Computed values

- PbF$_4$ (space group #139), free-standing 2D crystal, 1 ML: PBE0@PBE (remark: doubtful: the k-points may have missed a band edge, or a crossing of bands) calculated band gap 5.62 eV